Relaxed structures from a DFT study of Ca on Al's site next to Zn on Al's site in AlN (P63mc)

They can include metastable forms and reference structures, such as a clean host or a free molecule. Learned potentials proposed many of the starting structures, and made any amorphous part.

A periodic cell (Al148CaN150Zn, charge +1, net moment 1 μB), relaxed in DD-r2SCAN (23.6% exact exchange):
300
Lattice="15.468 0 0 -7.734 13.3956 0 0 0 14.8518" pbc="T T T"
Al -0.002 1.786 0.002
Al 3.091 1.787 0.002
Al 6.185 1.782 0.005
Al 9.278 1.78 0.006
Al 12.372 1.781 0.004
Al -1.545 4.462 0.006
Al 1.545 4.464 0.002
Al 4.634 4.462 0.006
Al 7.726 4.463 0.017
Al 10.828 4.461 0.021
Al -3.093 7.141 0.021
Al 0.001 7.146 0.004
Al 3.088 7.146 0.005
Al 6.18 7.14 0.017
Al 9.275 7.142 0.003
Al -4.643 9.827 0.021
Al -1.545 9.826 0.005
Al 1.545 9.824 0.002
Al 4.633 9.825 0.006
Al 7.73 9.828 0.021
Al -6.19 12.507 0.006
Al -3.092 12.504 0.004
Al -0.001 12.502 0.002
Al 3.09 12.501 0.002
Al 6.181 12.504 0.004
N -0.002 1.786 1.89
N 3.092 1.787 1.889
N 6.187 1.784 1.891
N 9.279 1.781 1.89
N 12.372 1.783 1.891
N -1.545 4.463 1.891
N 1.546 4.465 1.889
N 4.636 4.464 1.89
N 7.731 4.466 1.905
N 10.828 4.464 1.908
N -3.093 7.143 1.909
N 0.002 7.147 1.89
N 3.091 7.147 1.891
N 6.186 7.143 1.905
N 9.28 7.145 1.905
N -4.641 9.826 1.909
N -1.543 9.826 1.89
N 1.546 9.825 1.891
N 4.634 9.826 1.89
N 7.733 9.826 1.908
N -6.189 12.507 1.891
N -3.092 12.504 1.89
N 0 12.502 1.891
N 3.091 12.502 1.89
N 6.183 12.504 1.891
Al 1.546 0.897 2.475
Al 4.639 0.896 2.474
Al 7.732 0.892 2.477
Al 10.825 0.89 2.476
Al 13.92 0.893 2.474
Al 0.003 3.571 2.475
Al 3.092 3.572 2.477
Al 6.181 3.57 2.476
Al 9.277 3.564 2.473
Al 12.379 3.567 2.473
Al -1.538 6.247 2.471
Al 4.634 6.248 2.476
Al 1.548 6.25 2.474
Al 7.733 6.252 2.496
Al 10.824 6.252 2.487
Al -3.086 8.936 2.47
Al 0.002 8.932 2.475
Al 3.091 8.931 2.477
Al 6.178 8.932 2.473
Al 9.278 8.929 2.487
Al -4.64 11.62 2.471
Al -1.545 11.612 2.475
Al 1.546 11.61 2.476
Al 4.636 11.61 2.476
Al 7.731 11.618 2.473
N 1.546 0.897 4.365
N 4.638 0.896 4.361
N 7.733 0.892 4.367
N 10.828 0.891 4.365
N 13.922 0.895 4.363
N 0.003 3.571 4.365
N 3.091 3.572 4.366
N 6.177 3.568 4.358
N 9.282 3.56 4.354
N 12.384 3.565 4.36
N -1.532 6.245 4.356
N 1.548 6.249 4.361
N 4.631 6.246 4.358
N 7.74 6.256 4.402
N 10.832 6.251 4.395
N -3.081 8.938 4.356
N 0.002 8.932 4.365
N 3.092 8.931 4.367
N 6.177 8.939 4.354
N 9.282 8.936 4.395
N -4.639 11.626 4.356
N -1.545 11.613 4.365
N 1.546 11.61 4.366
N 4.638 11.612 4.365
N 7.732 11.623 4.36
Al 0 1.787 4.946
Al 3.093 1.789 4.947
Al 6.184 1.785 4.948
Al 12.375 1.779 4.943
Al 7.73 4.442 4.95
Al 10.829 4.439 4.918
Al -1.541 4.462 4.942
Al 1.548 4.465 4.947
Al 4.638 4.465 4.949
Al 0.01 7.145 4.942
Al 3.091 7.144 4.948
Al -3.064 7.154 4.914
Al 6.165 7.154 4.95
Al -4.618 9.846 4.914
Al -1.536 9.83 4.947
Al 1.548 9.825 4.95
Al 7.711 9.839 4.918
Al -6.188 12.511 4.942
Al -3.089 12.512 4.942
Al 0.001 12.504 4.95
Al 3.092 12.502 4.949
Al 6.181 12.508 4.943
Al 9.28 1.779 4.952
Al 9.287 7.149 4.982
Al 4.634 9.828 4.952
N -0.002 1.786 6.839
N 3.09 1.786 6.84
N 6.177 1.765 6.837
N 9.29 1.765 6.846
N 12.376 1.776 6.836
N 7.733 4.334 6.811
N 10.837 4.431 6.808
N -1.544 4.463 6.838
N 1.544 4.464 6.84
N 4.636 4.463 6.843
N 0.01 7.148 6.833
N 3.069 7.147 6.837
N -3.034 7.159 6.803
N 6.073 7.21 6.811
N -1.539 9.829 6.842
N 1.545 9.827 6.841
N 4.626 9.844 6.846
N 7.708 9.85 6.808
N -4.599 9.869 6.803
N -6.189 12.507 6.838
N -3.086 12.511 6.833
N 0.001 12.501 6.841
N 3.091 12.502 6.841
N 6.179 12.511 6.836
N 9.398 7.213 6.926
Zn 7.689 6.226 7.305
Al 10.917 6.218 7.263
Al 9.296 9.026 7.263
Al 1.545 0.9 7.421
Al 4.636 0.894 7.42
Al 7.73 0.891 7.418
Al 10.831 0.884 7.422
Al 13.922 0.895 7.418
Al 6.177 3.55 7.416
Al 0.004 3.569 7.421
Al 3.091 3.571 7.423
Al 9.279 3.551 7.412
Al 12.386 3.553 7.407
Al -1.515 6.248 7.407
Al 1.545 6.248 7.42
Al 4.615 6.255 7.416
Al -3.082 8.938 7.396
Al 0.006 8.931 7.418
Al 3.089 8.93 7.418
Al 6.167 8.941 7.412
Al -4.628 11.64 7.407
Al -1.544 11.616 7.418
Al 1.546 11.61 7.421
Al 4.634 11.618 7.422
Al 7.723 11.631 7.407
N 11.168 6.053 9.187
N 9.279 9.326 9.187
N 1.542 0.898 9.314
N 4.628 0.888 9.313
N 7.728 0.888 9.317
N 10.829 0.89 9.319
N 13.923 0.895 9.312
N 6.145 3.521 9.314
N 12.399 3.542 9.306
N 0.001 3.567 9.314
N 3.082 3.566 9.315
N 9.279 3.571 9.324
N 7.428 6.075 9.345
N -1.508 6.24 9.305
N 1.535 6.244 9.313
N 4.575 6.242 9.314
N -3.109 8.922 9.31
N -0.004 8.927 9.315
N 3.085 8.929 9.317
N 6.184 8.93 9.324
N -1.552 11.609 9.315
N 1.544 11.609 9.315
N 4.638 11.614 9.319
N 7.719 11.647 9.306
N -4.631 11.65 9.305
Ca 9.298 7.156 9.632
Al 0 1.787 9.901
Al 3.088 1.787 9.9
Al 6.169 1.756 9.905
Al 9.276 1.762 9.903
Al 12.382 1.76 9.906
Al 7.679 4.336 9.944
Al 10.855 4.334 9.945
Al -1.532 4.453 9.903
Al 1.544 4.461 9.9
Al 4.622 4.456 9.901
Al 0.023 7.146 9.907
Al 3.058 7.145 9.905
Al -2.966 7.173 9.943
Al 6.047 7.163 9.944
Al -1.533 9.832 9.9
Al 1.543 9.827 9.9
Al 4.617 9.833 9.903
Al -4.553 9.922 9.943
Al 7.634 9.914 9.945
Al -6.191 12.523 9.903
Al -3.081 12.523 9.907
Al 0 12.499 9.9
Al 3.087 12.499 9.903
Al 6.168 12.523 9.906
N -0.004 1.785 11.791
N 3.09 1.784 11.791
N 6.182 1.779 11.796
N 9.278 1.784 11.793
N 12.372 1.785 11.793
N 7.729 4.449 11.813
N -1.551 4.465 11.792
N 1.542 4.465 11.791
N 4.636 4.464 11.794
N 10.825 4.461 11.803
N -3.095 7.144 11.8
N -0.006 7.143 11.794
N 3.084 7.145 11.796
N 6.17 7.149 11.813
N -4.643 9.824 11.8
N -1.556 9.819 11.788
N 1.541 9.823 11.79
N 4.637 9.823 11.793
N 7.728 9.825 11.803
N -6.191 12.5 11.792
N -3.098 12.499 11.794
N -0.004 12.499 11.79
N 3.09 12.501 11.791
N 6.185 12.502 11.793
N 9.277 7.143 11.891
Al 1.544 0.896 12.379
Al 4.634 0.892 12.383
Al 7.729 0.888 12.38
Al 10.825 0.889 12.381
Al 13.92 0.893 12.383
Al 0 3.57 12.379
Al 3.088 3.57 12.378
Al 6.172 3.563 12.394
Al 9.276 3.563 12.402
Al 12.38 3.566 12.395
Al -1.542 6.244 12.395
Al 1.542 6.248 12.383
Al 4.624 6.244 12.394
Al 7.729 6.25 12.403
Al 10.816 6.252 12.414
Al -3.094 8.931 12.402
Al -0.002 8.93 12.38
Al 3.086 8.93 12.38
Al 6.176 8.932 12.402
Al 9.275 8.921 12.414
Al -4.645 11.619 12.395
Al -1.549 11.609 12.38
Al 1.543 11.608 12.378
Al 4.635 11.61 12.381
Al 7.731 11.619 12.395
N 1.544 0.893 14.266
N 4.637 0.891 14.269
N 7.732 0.891 14.267
N 10.825 0.892 14.267
N 13.919 0.893 14.268
N -0.003 3.571 14.266
N 3.089 3.571 14.266
N 6.182 3.568 14.277
N 9.28 3.572 14.284
N 12.373 3.57 14.276
N 4.634 6.25 14.277
N 7.72 6.244 14.291
N 10.836 6.244 14.296
N -1.548 6.251 14.276
N 1.543 6.25 14.269
N -3.098 8.929 14.282
N -0.003 8.931 14.266
N 3.09 8.931 14.267
N 6.185 8.931 14.284
N 9.278 8.943 14.297
N -4.643 11.61 14.276
N -1.549 11.608 14.266
N 1.544 11.609 14.266
N 4.637 11.61 14.267
N 7.731 11.611 14.276

A periodic cell (Al148CaN150Zn, net moment 2 μB), relaxed in DD-r2SCAN (23.6% exact exchange):
300
Lattice="15.468 0 0 -7.734 13.3956 0 0 0 14.8518" pbc="T T T"
Al 0 1.786 0.001
Al 3.091 1.786 0.001
Al 6.184 1.781 0.005
Al 9.279 1.781 0.006
Al 12.374 1.781 0.005
Al -1.544 4.463 0.005
Al 1.546 4.465 0.001
Al 4.634 4.463 0.006
Al 7.726 4.461 0.02
Al 10.831 4.46 0.024
Al -3.09 7.145 0.019
Al 0.002 7.147 0.002
Al 3.088 7.147 0.003
Al 6.179 7.144 0.016
Al -4.645 9.828 0.007
Al -1.547 9.825 0.001
Al 1.545 9.825 0.001
Al 4.637 9.825 0.001
Al 7.733 9.829 0.007
Al -3.095 12.503 0
Al -0.001 12.502 0.002
Al 3.092 12.501 0.002
Al 6.185 12.503 0
N 0 1.786 1.89
N 3.092 1.787 1.889
N 6.187 1.782 1.891
N 9.28 1.78 1.89
N 12.374 1.782 1.891
N -1.544 4.463 1.89
N 1.546 4.465 1.89
N 4.636 4.463 1.889
N 7.731 4.463 1.905
N 10.83 4.462 1.908
N -3.09 7.145 1.906
N 0.002 7.147 1.889
N 3.09 7.147 1.89
N 6.184 7.144 1.902
N 9.28 7.143 1.89
N -4.64 9.826 1.896
N -1.543 9.826 1.888
N 1.546 9.825 1.89
N 4.635 9.826 1.887
N 7.733 9.827 1.895
N -6.188 12.506 1.886
N -3.092 12.503 1.888
N 0 12.502 1.891
N 3.092 12.502 1.89
N 6.185 12.503 1.888
Al 1.547 0.893 2.475
Al 4.639 0.893 2.474
Al 7.732 0.892 2.478
Al 10.826 0.89 2.477
Al 13.922 0.891 2.474
Al 0.003 3.57 2.476
Al 3.092 3.571 2.478
Al 6.181 3.569 2.476
Al 9.278 3.565 2.474
Al 12.381 3.567 2.474
Al -1.539 6.249 2.471
Al 4.636 6.25 2.475
Al 1.548 6.251 2.474
Al 7.736 6.255 2.49
Al 10.822 6.255 2.482
Al -3.09 8.938 2.47
Al 0.001 8.932 2.475
Al 3.093 8.932 2.477
Al 6.183 8.935 2.472
Al 9.279 8.928 2.476
Al -4.642 11.615 2.471
Al -1.547 11.611 2.474
Al 1.546 11.61 2.477
Al 4.639 11.609 2.475
Al 7.734 11.613 2.472
N 6.181 8.941 4.349
N 1.547 0.894 4.365
N 4.637 0.893 4.361
N 7.734 0.892 4.368
N 10.828 0.89 4.365
N 13.924 0.892 4.362
N 0.004 3.57 4.365
N 3.091 3.57 4.366
N 6.176 3.566 4.356
N 9.284 3.559 4.352
N 12.386 3.564 4.36
N -1.532 6.246 4.356
N 1.548 6.249 4.362
N 4.63 6.245 4.355
N 7.74 6.255 4.39
N 10.833 6.251 4.385
N -3.085 8.939 4.354
N 0.002 8.932 4.365
N 3.093 8.932 4.367
N 9.282 8.934 4.371
N -4.64 11.62 4.355
N -1.546 11.612 4.364
N 1.547 11.61 4.367
N 4.639 11.612 4.363
N 7.734 11.618 4.358
Al 0.002 1.784 4.948
Al 3.093 1.786 4.949
Al 6.183 1.784 4.95
Al 12.378 1.778 4.945
Al 7.731 4.447 4.948
Al 10.829 4.443 4.917
Al -1.54 4.462 4.944
Al 1.549 4.465 4.949
Al 4.639 4.466 4.95
Al 0.009 7.146 4.944
Al 3.093 7.144 4.95
Al -3.069 7.155 4.915
Al 6.169 7.156 4.948
Al -4.632 9.836 4.934
Al -1.542 9.829 4.949
Al 7.724 9.83 4.935
Al -6.187 12.504 4.949
Al -3.094 12.506 4.946
Al 6.187 12.502 4.947
Al 9.281 1.781 4.953
Al 9.285 7.157 4.99
Al 1.549 9.825 4.951
Al 4.64 9.826 4.954
Al 0 12.503 4.951
Al 3.094 12.501 4.95
N 0 1.786 6.839
N 3.09 1.785 6.841
N 6.175 1.763 6.837
N 9.292 1.765 6.847
N 12.379 1.775 6.836
N 7.732 4.33 6.8
N 10.839 4.429 6.805
N -1.542 4.463 6.839
N 1.545 4.464 6.841
N 4.636 4.464 6.843
N 0.011 7.149 6.835
N 3.069 7.148 6.838
N -3.033 7.158 6.8
N 6.069 7.212 6.799
N -1.539 9.829 6.841
N 1.546 9.827 6.842
N 4.627 9.844 6.845
N 7.714 9.843 6.814
N -4.606 9.86 6.811
N -6.188 12.506 6.841
N -3.088 12.508 6.834
N 0.001 12.501 6.842
N 3.092 12.502 6.841
N 6.182 12.509 6.835
N 9.396 7.207 6.903
Zn 7.695 6.234 7.315
Al 10.908 6.225 7.263
Al 1.546 0.894 7.425
Al 4.635 0.889 7.423
Al 7.73 0.892 7.419
Al 10.833 0.885 7.423
Al 13.925 0.89 7.422
Al 0.005 3.568 7.423
Al 3.093 3.571 7.424
Al 6.181 3.551 7.412
Al 9.277 3.557 7.407
Al 12.387 3.554 7.406
Al 1.545 6.25 7.421
Al -1.518 6.251 7.409
Al 4.621 6.259 7.414
Al -3.09 8.94 7.406
Al 0.004 8.933 7.421
Al 3.093 8.932 7.421
Al 6.177 8.939 7.417
Al 9.294 9.018 7.398
Al -4.632 11.627 7.425
Al -1.547 11.615 7.421
Al 1.547 11.611 7.423
Al 4.638 11.617 7.424
Al 7.727 11.618 7.425
N 11.186 6.041 9.18
N 9.278 9.186 9.237
N 1.544 0.901 9.315
N 4.632 0.89 9.316
N 7.731 0.891 9.318
N 10.829 0.893 9.32
N 13.923 0.897 9.314
N 6.145 3.521 9.313
N 12.405 3.537 9.306
N 0.004 3.568 9.315
N 3.084 3.568 9.317
N 9.281 3.577 9.324
N 7.386 6.051 9.324
N -1.506 6.242 9.307
N 1.537 6.247 9.315
N 4.578 6.245 9.314
N -3.102 8.932 9.311
N -0.003 8.932 9.318
N 3.088 8.934 9.319
N 6.184 8.939 9.324
N -1.546 11.615 9.316
N 1.545 11.612 9.316
N 4.634 11.62 9.319
N -4.619 11.659 9.315
N 7.708 11.659 9.315
Ca 9.287 7.074 9.681
Al 0.002 1.784 9.9
Al 3.089 1.785 9.9
Al 6.168 1.755 9.905
Al 9.279 1.766 9.903
Al 12.386 1.759 9.906
Al 7.677 4.331 9.949
Al 10.865 4.334 9.942
Al -1.531 4.456 9.902
Al 1.546 4.462 9.9
Al 4.625 4.46 9.9
Al 3.061 7.15 9.904
Al -2.972 7.185 9.935
Al 0.022 7.151 9.905
Al 6.052 7.181 9.943
Al -1.546 9.836 9.898
Al 1.544 9.829 9.9
Al 4.633 9.838 9.901
Al -4.643 9.883 9.898
Al 7.726 9.879 9.899
Al -6.19 12.511 9.895
Al -3.087 12.516 9.907
Al 0 12.5 9.9
Al 3.089 12.501 9.903
Al 6.176 12.517 9.906
N -0.003 1.787 11.792
N 3.092 1.786 11.792
N 6.183 1.78 11.797
N 9.28 1.786 11.793
N 12.373 1.786 11.795
N 7.729 4.445 11.817
N -1.549 4.466 11.793
N 1.543 4.467 11.792
N 4.637 4.465 11.795
N 10.829 4.459 11.803
N -3.095 7.143 11.798
N -0.005 7.145 11.794
N 3.084 7.146 11.795
N 6.17 7.152 11.816
N -4.641 9.828 11.794
N -1.552 9.822 11.79
N 1.542 9.825 11.791
N 4.635 9.827 11.794
N 7.729 9.83 11.797
N -6.19 12.505 11.79
N -3.092 12.504 11.798
N -0.002 12.502 11.791
N 3.089 12.504 11.793
N 6.181 12.508 11.797
N 9.276 7.126 11.941
Al 1.545 0.893 12.375
Al 4.635 0.891 12.382
Al 7.73 0.89 12.38
Al 10.826 0.89 12.381
Al 13.922 0.893 12.383
Al 0.001 3.57 12.378
Al 3.089 3.571 12.377
Al 6.172 3.562 12.396
Al 9.278 3.565 12.403
Al 12.382 3.567 12.394
Al -1.544 6.248 12.391
Al 4.626 6.249 12.392
Al 7.725 6.248 12.414
Al 1.543 6.25 12.382
Al 10.82 6.251 12.423
Al -3.103 8.939 12.386
Al -0.003 8.933 12.378
Al 3.09 8.933 12.378
Al 6.187 8.941 12.389
Al 9.275 8.923 12.389
Al -4.644 11.612 12.379
Al -1.549 11.61 12.378
Al 1.544 11.61 12.378
Al 4.637 11.612 12.379
Al 7.732 11.613 12.379
N 1.545 0.895 14.265
N 4.637 0.893 14.27
N 7.733 0.892 14.268
N 10.826 0.893 14.268
N 13.92 0.895 14.27
N -0.001 3.572 14.267
N 3.09 3.571 14.266
N 6.181 3.567 14.279
N 9.281 3.572 14.285
N 12.375 3.569 14.277
N 7.712 6.239 14.299
N 10.845 6.239 14.304
N -1.546 6.251 14.275
N 1.543 6.251 14.269
N 4.632 6.25 14.277
N -3.095 8.929 14.275
N -0.002 8.931 14.266
N 3.09 8.932 14.267
N 6.185 8.932 14.277
N 9.279 8.945 14.287
N -4.641 11.612 14.269
N -1.547 11.609 14.267
N 1.545 11.61 14.267
N 4.637 11.611 14.268
N 7.731 11.614 14.269
Al 9.276 7.144 14.836
Al -6.189 12.504 14.85

A periodic cell (Al148CaN150Zn, charge -1, net moment 1 μB), relaxed in DD-r2SCAN (23.6% exact exchange):
300
Lattice="15.468 0 0 -7.734 13.3956 0 0 0 14.8518" pbc="T T T"
Al 0 1.787 0
Al 3.091 1.786 0.001
Al 6.185 1.78 0.004
Al 9.279 1.783 0.002
Al 12.374 1.785 0.001
Al 1.544 4.464 0.001
Al 4.634 4.463 0.005
Al 7.728 4.458 0.018
Al 10.832 4.462 0.01
Al -3.091 7.143 0.005
Al 3.086 7.146 0.004
Al 6.177 7.144 0.018
Al -4.641 9.828 0.005
Al 1.544 9.824 0.002
Al 4.637 9.825 0.002
Al 7.733 9.831 0.01
Al -0.001 12.502 0.002
Al 3.091 12.502 0.002
Al 6.185 12.504 0.001
N -0.001 1.787 1.89
N 3.091 1.786 1.89
N 6.186 1.781 1.89
N 9.279 1.78 1.887
N 12.373 1.784 1.889
N -1.545 4.464 1.886
N 1.545 4.465 1.89
N 4.634 4.463 1.888
N 7.731 4.46 1.903
N 10.829 4.461 1.895
N -3.09 7.146 1.894
N 0 7.146 1.887
N 3.088 7.147 1.89
N 6.18 7.145 1.903
N 9.278 7.144 1.875
N -4.638 9.827 1.894
N -1.544 9.826 1.886
N 1.546 9.825 1.891
N 4.633 9.827 1.887
N 7.73 9.829 1.895
N -6.189 12.506 1.886
N -3.093 12.504 1.887
N 0 12.502 1.891
N 3.091 12.502 1.891
N 6.184 12.504 1.889
Al 1.545 0.893 2.476
Al 4.638 0.892 2.475
Al 7.733 0.893 2.478
Al 10.826 0.893 2.476
Al 13.92 0.893 2.474
Al -0.001 3.572 2.476
Al 3.091 3.572 2.478
Al 6.181 3.569 2.476
Al 9.281 3.567 2.472
Al 12.376 3.571 2.474
Al -1.546 6.25 2.471
Al 4.634 6.249 2.476
Al 1.544 6.251 2.475
Al 7.739 6.255 2.484
Al 10.821 6.255 2.47
Al -3.091 8.933 2.47
Al -0.001 8.931 2.474
Al 3.092 8.932 2.478
Al 6.182 8.935 2.472
Al 9.28 8.924 2.47
Al -4.642 11.613 2.471
Al -1.548 11.61 2.474
Al 1.545 11.61 2.477
Al 4.638 11.61 2.476
Al 7.733 11.613 2.474
N 9.286 3.561 4.347
N 6.179 8.942 4.347
N 1.545 0.895 4.365
N 4.637 0.893 4.362
N 7.734 0.892 4.367
N 10.828 0.891 4.364
N 13.921 0.894 4.362
N 0 3.571 4.365
N 3.089 3.57 4.367
N 6.173 3.565 4.353
N 12.382 3.568 4.358
N -1.539 6.247 4.355
N 1.544 6.25 4.362
N 4.626 6.244 4.353
N 7.739 6.255 4.381
N 10.83 6.252 4.362
N -3.086 8.936 4.351
N 0.001 8.932 4.364
N 3.092 8.932 4.367
N 9.281 8.934 4.362
N -4.641 11.62 4.355
N -1.546 11.611 4.364
N 1.546 11.61 4.367
N 4.638 11.612 4.364
N 7.733 11.619 4.358
Al 12.374 1.786 4.949
Al 7.733 4.448 4.945
Al 10.826 4.459 4.934
Al -3.085 7.148 4.934
Al 0 7.144 4.949
Al 6.171 7.154 4.945
Al -4.634 9.831 4.934
Al 7.727 9.827 4.934
Al -3.095 12.504 4.949
Al 6.186 12.504 4.949
Al -0.002 1.786 4.95
Al 3.092 1.785 4.951
Al 6.184 1.785 4.951
Al 9.282 1.787 4.956
Al -1.548 4.466 4.951
Al 1.545 4.466 4.951
Al 4.639 4.465 4.95
Al 3.09 7.143 4.951
Al 9.292 7.152 4.996
Al -1.547 9.825 4.951
Al 1.546 9.823 4.953
Al 4.641 9.826 4.956
Al -6.188 12.503 4.951
Al -0.001 12.503 4.953
Al 3.093 12.503 4.952
N -0.001 1.786 6.841
N 3.09 1.785 6.842
N 6.174 1.761 6.838
N 9.291 1.765 6.846
N 12.378 1.779 6.836
N 7.73 4.324 6.791
N 10.834 4.437 6.81
N -1.545 4.464 6.842
N 1.543 4.464 6.842
N 4.634 4.462 6.843
N 0.005 7.148 6.835
N 3.064 7.147 6.838
N -3.045 7.157 6.807
N 6.062 7.213 6.791
N -1.539 9.829 6.84
N 1.545 9.827 6.842
N 4.626 9.845 6.846
N 7.712 9.844 6.81
N -4.606 9.861 6.807
N -6.188 12.506 6.842
N -3.089 12.507 6.835
N 0.001 12.501 6.842
N 3.092 12.503 6.841
N 6.182 12.511 6.836
N 9.389 7.208 6.884
Zn 7.703 6.234 7.316
Al 1.544 0.894 7.427
Al 4.635 0.887 7.425
Al 7.733 0.893 7.422
Al 10.833 0.889 7.425
Al 13.921 0.894 7.426
Al -0.002 3.571 7.427
Al 3.091 3.571 7.426
Al 6.184 3.552 7.412
Al 9.281 3.565 7.413
Al 12.376 3.565 7.425
Al 10.9 6.228 7.398
Al -1.534 6.254 7.428
Al 1.538 6.251 7.425
Al 4.621 6.26 7.412
Al -3.094 8.931 7.414
Al 0 8.93 7.424
Al 3.092 8.931 7.422
Al 6.18 8.936 7.413
Al 9.296 9.006 7.398
Al -4.633 11.621 7.428
Al -1.548 11.611 7.424
Al 1.547 11.61 7.424
Al 4.638 11.618 7.425
Al 7.727 11.616 7.425
N 11.071 6.108 9.227
N 9.277 9.215 9.227
N 1.544 0.901 9.317
N 4.633 0.89 9.317
N 7.735 0.89 9.32
N 10.831 0.886 9.32
N 13.922 0.894 9.317
N 6.145 3.518 9.313
N 12.408 3.519 9.315
N 0.005 3.567 9.317
N 3.083 3.567 9.319
N 9.285 3.57 9.324
N 7.344 6.027 9.304
N -1.49 6.249 9.317
N 1.54 6.248 9.317
N 4.572 6.243 9.313
N -3.094 8.931 9.313
N 0.004 8.934 9.318
N 3.091 8.934 9.32
N 6.187 8.937 9.324
N -1.543 11.612 9.318
N 1.547 11.611 9.317
N 4.635 11.618 9.32
N -4.615 11.661 9.317
N 7.704 11.667 9.315
Ca 9.2 7.099 9.73
Al -0.002 1.786 9.9
Al 3.089 1.784 9.9
Al 6.172 1.754 9.905
Al 9.289 1.777 9.901
Al 12.383 1.767 9.907
Al 7.69 4.325 9.943
Al 10.881 4.431 9.895
Al -1.543 4.463 9.894
Al 1.542 4.464 9.9
Al 4.627 4.458 9.899
Al -3.05 7.125 9.891
Al 0.013 7.149 9.907
Al 3.058 7.149 9.905
Al 6.043 7.178 9.943
Al -1.551 9.822 9.897
Al 1.544 9.828 9.901
Al 4.636 9.836 9.901
Al -4.636 9.872 9.891
Al 7.731 9.888 9.895
Al -6.188 12.508 9.894
Al -3.084 12.513 9.907
Al 0.002 12.5 9.901
Al 3.089 12.501 9.904
Al 6.174 12.521 9.907
N -0.002 1.786 11.794
N 3.093 1.786 11.793
N 6.184 1.779 11.797
N 9.28 1.783 11.795
N 12.374 1.78 11.8
N 7.729 4.445 11.816
N -1.547 4.464 11.791
N 1.545 4.466 11.793
N 4.638 4.465 11.796
N 10.832 4.456 11.797
N -3.09 7.143 11.794
N 0.002 7.148 11.799
N 3.085 7.146 11.797
N 6.167 7.151 11.816
N -4.641 9.829 11.794
N -1.548 9.824 11.791
N 1.545 9.825 11.793
N 4.636 9.826 11.795
N 7.728 9.833 11.797
N -6.189 12.505 11.791
N -3.09 12.504 11.799
N 0 12.501 11.793
N 3.09 12.501 11.795
N 6.181 12.507 11.8
N 9.263 7.135 11.992
Al 1.545 0.892 12.374
Al 4.636 0.89 12.381
Al 7.734 0.89 12.378
Al 10.827 0.891 12.379
Al 13.921 0.894 12.382
Al -0.002 3.572 12.374
Al 3.089 3.57 12.376
Al 6.176 3.562 12.393
Al 9.29 3.57 12.388
Al 12.376 3.57 12.378
Al 4.626 6.248 12.393
Al 7.72 6.244 12.425
Al -1.549 6.252 12.375
Al 1.541 6.251 12.381
Al 10.823 6.251 12.398
Al -3.101 8.927 12.37
Al -0.003 8.932 12.376
Al 3.09 8.933 12.378
Al 6.189 8.941 12.388
Al 9.277 8.929 12.398
Al -4.642 11.609 12.375
Al -1.548 11.607 12.376
Al 1.545 11.609 12.378
Al 4.638 11.612 12.379
Al 7.732 11.614 12.378
N 1.545 0.895 14.266
N 4.637 0.893 14.27
N 7.732 0.891 14.268
N 10.826 0.891 14.269
N 13.921 0.894 14.271
N 0 3.571 14.266
N 3.09 3.571 14.266
N 6.179 3.565 14.278
N 9.28 3.57 14.278
N 12.377 3.567 14.269
N 1.544 6.25 14.27
N 4.629 6.25 14.278
N 7.703 6.234 14.307
N 10.847 6.238 14.294
N -1.543 6.25 14.268
N -3.095 8.931 14.268
N 0 8.932 14.267
N 3.09 8.931 14.268
N 6.184 8.932 14.278
N 9.278 8.956 14.294
N -4.64 11.615 14.268
N -1.546 11.61 14.267
N 1.545 11.61 14.269
N 4.637 11.611 14.269
N 7.73 11.616 14.269
Al -1.547 4.465 14.85
Al 9.278 7.144 14.815
Al -1.549 9.823 14.849
Al -6.188 12.504 14.85
Al -0.002 7.145 14.85
Al -3.094 12.502 14.85
